DFT results

Within DFT (r2SCAN), Mg5Au4Ga4 [I4/m] is found to have a Vzz at the Au nucleus of -3.25 ×10²¹ V/m², an Au quadrupolar asymmetry parameter ηQ of 0.80, a magnitude of e²qQ/h at the Au site of 43.0 MHz and a position of the highest-frequency peak in the gold NQR spectrum of 23.7 MHz.

Within HSE06 + spin-orbit coupling, Ca3AsP [P21/c] is found to have a Seebeck coeff. (intrinsic, 2nd most conductive direction, 900 K) of -161 uV/K.

Within DFT (r2SCAN), 193Ir Mössbauer spectroscopy of Ni3Ir2Pt2 [C2/m] is found to have an Ir quadrupole splitting of -0.38 mm/s, a Vzz at the Ir nucleus of -2.40 ×10²¹ V/m² and an Ir quadrupolar asymmetry parameter ηQ of 0.42.

Sc6Fe2In [Immm] was studied in DFT (r2SCAN), where its Curie temperature equals 385 K, its TMF equals 764 K, its θCW equals 759 K and its magnon band width equals 359 meV.

Rb4IrF10 [I4/m] was studied in DFT (r2SCAN), where its magnitude of e²qQ/h at the Ir site equals 540 MHz and its position of the highest-frequency peak in the iridium NQR spectrum equals 270 MHz.

Within r2SCAN + spin-orbit coupling, MoFe2Ni [I-4m2] is found to have a Mo orbital moment for magnetization along the c axis of 0.018 Bohr magnetons and a molybdenum orbital moment m_orb for S ∥ a of 0.003 Bohr magnetons.

Within r2SCAN+rVV10, the tetragonal Zr3Te(100)/rock-salt MgO(100) interface is found to have an interfacial dipole shift of 1.56 eV.

Within r2SCAN+rVV10, BiSnBS4 [P21] is found to have a Bi RMS displacement per axis at 298 K of 0.125 Å, a Sn RMS displacement per axis at 298 K of 0.140 Å, a B RMS displacement per axis at 298 K of 0.117 Å and a S RMS displacement per axis at 298 K of 0.131 Å.

the rhombohedral Sb2TeSe2(0001)/tetragonal CsAuCl3(112) heterojunction was studied in r2SCAN+rVV10 with HSE06 band edges (remark: this method missed its lab check), where its ΔEc (Sb2TeSe2 relative to CsAuCl3) equals 0.11 eV.

A Hf antisite on the Zr site in HfZrO4 (hafnium zirconate) [Cmmm] (at the defect's most favorable μ limit) was studied in r2SCAN with HSE06 band edges, where its E_form (EF at midgap) equals -0.07 eV.

Within r2SCAN with HSE06 band edges, a native Sn interstitial in HfSnO4 [Cmmm] (at the defect's most favorable μ limit) (remark: further charges may be stable) is found to have a defect formation energy at the valence band maximum (q = +2) of -0.40 eV.

Within r2SCAN with HSE06 band edges, Nb incorporated on the Ti sublattice in SrMg3TiN4 [I41/a] is found to have a classical activation energy for non-radiative capture of a hole by the defect with charge 0 of 1.61 eV.